Crystal; Space group; Case; Functional; Remark; Result
Ge2SeS3; Cm; -; r2SCAN+rVV10; -; "shortest Ge–S bond length 2.23 angstrom; shortest Ge–Se bond length 2.36 angstrom"
wurtzite-derived Zn2PN3; -; p-type conduction; PBEsol on HSE06 bands; Along at least one direction, the mobility isn't converged; "m*_cond ∥ a at room temperature 0.64 m0; conductivity effective mass m*b (300 K) 0.77 m0; c-axis conductivity mass at room temperature 1.9 m0"
Sn(PF6)F; #1; -; r2SCAN+rVV10 and r2SCAN; -; "maximum squared thickness-shear coupling factor 12.2 %; highest transverse thin-film piezoelectric coefficient e31,f 0.81 C m⁻²; max. energy harvesting FoM 4.9 GPa"
BaSrF2; #166; 300 K; r2SCAN meta-GGA; -; "size of cubic forces relative to harmonic forces in per cent for classical thermal motion 30; percentage contribution of four-phonon processes to the scattering of heat-carrying phonons 8; percentage contribution of tunneling to thermal conductivity 2"